Simulation summary

## amorphous oxide with a metal composition of In:Ga:Zn = 2:1:2, O atom (neighbours Zn at 1.95 Å (which has 5 O), Ga at 1.95 Å (5 O), In at 2.06 Å (6 O); 2.4 Å from the defect) at interstitial H (charge -1; as H on metal; nearest metals Ga at 1.7 Å, In at 1.8 Å, Zn at 3.0 Å, In at 3.0 Å and Zn at 3.1 Å)
LAK ΔSCF on r2SCAN geometries results
remark: not checked against measurements; a learned potential made the glass; usually not the lowest form at this charge; includes a lasting rearrangement of the glass; without the cell's charged background, about 0.2 eV higher per unit of positive charge
core-level O 1s binding-energy shift (relative to its element's mean in the defect-free film): -0.66 eV